Compound	Symmetry	Theory	Result
CaZn$_{2}$WN$_{4}$	Pmn2$_{1}$, no. 31	HSE06	calculated smallest valence-to-conduction band separation at the same k-point 4.00 eV; calculated SOC-corrected band gap 3.47 eV; calculated minimum direct band gap with spin-orbit coupling 3.98 eV
BaCdOSe	P6$_{3}$mc, no. 186	r2SCAN+rVV10 shifted to the HSE06 gap	long-wavelength refractive index 2.21; ε$_{∞}$ 4.88; 589 nm refractive index 2.34; static electronic birefringence 0.153; 589 nm birefringence 0.213; energy at which direct absorption first reaches 1 per micrometre 2.68 eV
Sr$_{2}$YPt$_{9}$	R$\bar{3}$m, no. 166	r2SCAN	colour parameter L* 82; CIELAB a* 0.00; CIELAB b* (+ yellow, − blue) 4; chroma in the CIE L*a*b* colour space 4
ordered Hf$_{0.5}$Ti$_{0.5}$CoSb	Pm, No. 6	r2SCAN	Sb 5s orbital occupancy per atom 1.5; VBM-referenced center of mass of the occupied Sb 5s partial DOS -9.95 eV; Sb 5p orbital occupancy per atom 3.7; VBM-referenced center of mass of the occupied Sb 5p partial DOS -3.44 eV
TlAgRe$_{2}$O$_{8}$	C2/m, no. 12	r2SCAN+SOC	r2SCAN+SOC band gap 2.94 eV
LaPuBr$_{6}$	R$\bar{3}$, no. 148	r2SCAN+rVV10	spacing between the uppermost valence band and the next one of like spin 0.19 eV; absolute energy difference between the majority- and minority-spin VBMs 1.59 eV
Pt$_{2}$Ga	Pnma, no. 62	r2SCAN	colour parameter L* 81; CIELAB a* 1; CIELAB b* (+ yellow, − blue) 6; chroma in the CIE L*a*b* colour space 7
AcTeF	P$\bar{6}$m2, no. 187	r2SCAN+rVV10	electric field gradient (EFG) V$_{zz}$ at actinium nuclei 20.5 ×10²¹ V/m²; electric field gradient asymmetry η at the actinium nucleus 0.00; electric field gradient (EFG) V$_{zz}$ at tellurium nuclei 7.94 ×10²¹ V/m²; electric field gradient asymmetry η at the tellurium nucleus 0.00; electric field gradient (EFG) V$_{zz}$ at fluorine nuclei -4.55 ×10²¹ V/m²; electric field gradient asymmetry η at the fluorine nucleus 0.00